Calculated properties

Crystal; Case; Theory; Remark; E_b (positive = bound) vs. H_i at 6.8 Å depth in 4H-SiC, E_F = E_VBM of 4H-SiC [eV]; Binding energy of H (positive for bound) referenced to the H interstitial 6.8 Å deep in 4H-SiC, E_F at midgap of 4H-SiC [eV]; H trapping energy relative to the H interstitial 6.8 Å into 4H-SiC (positive = bound), E_F = E_C of 4H-SiC [eV]
Al on Si's site with added H near the interface of nitrided SiO2 on 4H-SiC(11-20); 2.1 Å into the 4H-SiC from interface 1; DFT-HSE06; "one site in one model; its depth differs with its charge; not checked against measurements"; 2.65; 2.92; 0.25